r2SCAN+rVV10 predicts that polar orthorhombic (Pca2_1) Hf₀.₅Zr₀.₅O₂, La on 6.25% of cation sites, Gd on 6.25% of cation sites, compensating O vacancies on 3.12% of O sites (zero external stress, random alloy modelled by one Hf₁₄Zr₁₄La₂Gd₂O₆₂ SQS) has a mean Bader charge of La of 2.15 e, a mean Bader charge of Hf of 2.72 e, a mean Bader charge of Zr of 2.68 e, a mean Bader charge of Gd of 2.20 e and a mean Bader charge of O of -1.36 e. r2SCAN+rVV10 predicts that antipolar o-HfO₂ (Pbca) with 6.25% of cation sites occupied by La and 6.25% by Ta (polar-phase (001) in-plane lattice, ε∥ = -2%, this phase in its lowest-energy epitaxial orientation, single quasirandom Hf₂₈La₂Ta₂O₆₄ supercell) has a mean Bader charge of La of 2.15 e, a mean Bader charge of Hf of 2.73 e, a mean Bader charge of Ta of 3.04 e and a mean Bader charge of O of -1.35 e.